DFT results

PBEsol gives tetragonal Au2GaSb (space group I-42d) a calculated electronic band gap of 0.0 eV.
HSE03 gives the (010) surface of orthorhombic In5Ge (space group Cmmm) (t_film = 8.2 Å) a calculated electronic band gap of 0.0 eV.